DFT results

[HSE06 hybrid DFT] rhombohedral KNaSn2Cl6 (R3): theoretical max. energy gap near E_F = 4.246 eV, theoretical HOMO-LUMO energy gap ΔE_HL = 4.246 eV
[optPBE-vdW] trigonal Zr2S3 (P-31c), neutral S self-interstitial (S_i), 40-atom supercell: electronic DOS in a window of about ±0.4 eV centered on the Fermi energy = 0.450 states/eV per atom
[r2SCAN meta-GGA] Ba2ZnNAs (P21/m), neutral N interstitial, 30-atom cell: total magnetic moment per cell = 1 μB, highest spin magnetic moment among all atomic sites = 0.217 μB
[AM05] 3R beta-CuCNS (R3m), W substituting for Cu, 1 in 8 (remark: doubtful: the moment doesn't fit the electron count, so bands are partly filled on this k-mesh): total magnetic moment per cell = 0.790 μB, highest spin magnetic moment among all atomic sites = 0.337 μB
[HSE06 hybrid DFT] tetragonal CdCoO2 (P4/mmm): highest spin magnetic moment among all atomic sites = 2.751 μB
[DFT-LDA] Nb2SSe3 (P-6m2): electronic DOS in a window of about ±0.4 eV centered on the Fermi energy = 0.746 states/eV per atom
[HSEsol] Sc2SbS (R3m), (11-20) surface, 9.3 Å film (remark: doubtful: it includes the strain energy of another functional's geometry): surface energy σ = 1.0 J m-2
[r2SCAN+SOC] T2-Ta5B2Si (I4/mcm): electronic DOS in a window of about ±0.4 eV centered on the Fermi energy = 0.316 states/eV per atom